Calculated properties

We ran LDA+U on a ruthenium atom occupying a germanium lattice site (Ru_Ge) in CaIrO3-type MgGeO₃ (1/6 substitution) and found that its net spin magnetic moment per cell is 1.999 μ_B. When a (1 0 0)-oriented surface of tetragonal BaZrIr [P4/nmm] (14.0-Å-thick slab) is calculated with vdW-DF3-opt1, the workfunction is 2.92 eV. We ran DFT-LDA on a (1 0 0)-oriented surface of orthorhombic HgP₂ [Pna2₁] (19.6-Å-thick slab) and found that its electron affinity χ is 3.89 eV. When As substituting for P in Ti8C3P2N3 [P-3m1] (25% As) is calculated with HSE06 hybrid DFT, the DOS near E_F (about ±0.4 eV) is 0.250 states/eV per atom. We ran HSE06 hybrid DFT on a (0 0 1)-oriented surface of monoclinic Pd₆CuGa₅ [P2/m] (12.3-Å-thick slab) and found that its workfunction is 4.73 eV. When a (1 0 0)-oriented surface of tetragonal TiCoGe₂ [P4/nmm] (9.2-Å-thick slab) is calculated with r2SCAN+rVV10, the surface energy is 2.07 J/m². We ran WC on the (001) surface of MoCo2 [Cmcm] (4.1 Å film) and found that its workfunction is 4.70 eV. When a sulfur atom occupying a fluorine lattice site (S_F) (site 1 of 2) in monoclinic MgMoF₆ [C2/m] (1/24 substitution) is calculated with HSE06+D3(BJ) (remark: doubtful), the calculated maximum bandgap in the neighbourhood of the Fermi energy is 2.304 eV. We ran GGA-PBEsol on a neutral vacancy on the nickel sublattice (V_Ni) in tetragonal TaNi [P4/mmm] (cell size N_atoms = 32) and found that its DOS near E_F (about ±0.4 eV) is 0.922 states/eV per atom. We ran SCAN on monoclinic ordered Si₀.₂₅Ge₀.₇₅C [Cm] (remark: doubtful: it includes the strain energy of another functional's geometry) and found that its excess enthalpy over a mechanical mixture of P63mc SiC and P63mc GeC is 11.19 meV atom⁻¹. We ran GGA-PBEsol on a (112̄0)-oriented surface of trigonal Co₃AgCu₂ [P3m1] (5.1-Å-thick slab) and found that its workfunction is 4.46 eV. We ran r2SCAN meta-GGA on a (1 0 0)-oriented surface of orthorhombic AuAl [Pnma] (12.4-Å-thick slab) (remark: doubtful) and found that its DOS near E_F (about ±0.2 eV) is 0.341 states/eV per atom. We ran r2SCAN+rVV10 on a neutral O vacancy in K3ReC4N4O2 [P-1] (28-atom cell) (remark: doubtful: the result may have an error that comes from the set-up or the analysis) and found that its highest spin magnetic moment among all atomic sites is 0.441 μ_B. We ran DFT-LDA on a neutral C interstitial in Sc5SbTe4 [I4/m] (30-atom cell, from the pure elements) (remark: doubtful: it includes the strain energy of another functional's geometry) and found that its E_form is 1.78 eV. When tetragonal Zr₄TiZn [P4/mmm] is calculated with PBEsol+DMFT, the largest lasting magnetic moment of any d shell in the paramagnetic regime is 0.246 μ_B, the highest instantaneous on-site magnetic moment of the d electrons is 1.666 μ_B and the QP mass enhancement is 1.059. When a (110) slab of ordered Mg₀.₈Zn₀.₂Ag (around 9 angstroms thick, outermost magnesium swapped out for cadmium) is calculated with GGA-PBEsol (remark: doubtful), the DOS near E_F (about ±0.2 eV) is 0.288 states/eV per atom. When a (0 0 1)-oriented surface of monoclinic CoCrP₂ [P2₁/m] (17.3-Å-thick slab) is calculated with HSE03, the DOS near E_F (about ±0.2 eV) is 0.518 states/eV per atom. We ran GGA-PBEsol on a neutral vacancy on the strontium sublattice (V_Sr) in tetragonal SrMnP [P4/nmm] (cell size N_atoms = 24) and found that its average displacement of first-nearest-neighbor atoms away from the defect site is -0.004 Å and its displacement d_max of the most displaced host atom is 0.038 Å. We ran LC-ωPBE on a neutral vacancy on the oxygen sublattice (V_O) (site 1 of 3) in monoclinic YGaO₃ [C2/c] (cell size N_atoms = 40) and found that its calculated maximum bandgap in the neighbourhood of the Fermi energy is 8.767 eV and its calculated energy separation between the highest filled and lowest empty states is 8.767 eV. We ran r2SCAN meta-GGA on O substituting for F (6-fold site) in Rb2PdF5 [P4/mmm] (1 in 20) and found that its substitutional energy is 2.26 eV. We ran HSE06 hybrid DFT on chalcopyrite CdSiSb₂ and found that its mean atomic volume is 30.2 Å³/atom. When a (101̄1)-oriented surface of rhombohedral Zr₂C [R3̄m] (11.3-Å-thick slab) is calculated with MS0, the DOS near E_F (about ±0.2 eV) is 0.592 states/eV per atom. When a (0 0 1)-oriented surface of tetragonal Sn₄S₅ [I4/m] (8.3-Å-thick slab) is calculated with r2SCAN meta-GGA, the surface energy is 0.26 J/m². When a neutral Hg interstitial in MgHg6Te7 [Cm] (42-atom cell, from the pure elements) is calculated with r2SCAN meta-GGA, the E_form is 1.33 eV. We ran TASK on a (112̄0)-oriented surface of rhombohedral Mg₂Pb₂SnS₅ [R3̄m] (3.9-Å-thick slab) and found that its electron affinity χ is 2.07 eV. When a neutral vacancy on the zinc sublattice (V_Zn) in hexagonal LaAg₃Zn₂ [P6/mmm] (36-atom cell, chemical potentials of the pure elements) is calculated with optPBE-vdW (remark: doubtful: it includes the strain energy of another functional's geometry), the E_form is 0.77 eV. We ran r2SCAN+D3(BJ)+SOC on a (0 1 0)-oriented surface of orthorhombic Ag₂SiTe₃ [Cmc2₁] (7.6-Å-thick slab) (remark: doubtful: it includes the strain energy of another functional's geometry) and found that its surface energy is 0.28 J/m². When a phosphorus atom occupying a selenium lattice site (P_Se) (site 1 of 2) in a sheet of ZrSe₂I₂ (1/12 substitution) is calculated with r2SCAN meta-GGA, the valence band maximum below the vacuum level is 5.62 eV. We ran GGA-PBEsol on a neutral vacancy on the oxygen sublattice (V_O) (site 2 of 5) in monoclinic Sc₂HfSiO₇ [Cm] (44-atom cell, chemical potentials of the pure elements) and found that its E_form is 6.52 eV. We ran r2SCAN meta-GGA on a niobium atom occupying a tantalum lattice site (Nb_Ta) in tetragonal ordered Hf₀.₅Zr₀.₅TaGe [I4mm] (1/10 substitution) and found that its a-axis lattice constant is 3.862 Å, its unit-cell edge length c is 14.82 Å, its average distance from the impurity site to the 8 nearest atoms is 2.757 Å and its change in average atomic volume is 0.018 %. When a (1 0 0)-oriented surface of monoclinic ordered Hg₀.₆Zn₀.₄Te [C2] (5.0-Å-thick slab) is calculated with GGA-PBEsol, the electron affinity χ is 3.33 eV. When a neutral In vacancy (6-fold site) in CsIn3 [F222] (24-atom cell) is calculated with r2SCAN meta-GGA (remark: doubtful: a label or description may not fit the structure that was computed), the average displacement of first-nearest-neighbor atoms away from the defect site is -0.449 Å and the displacement d_max of the most displaced host atom is 2.734 Å.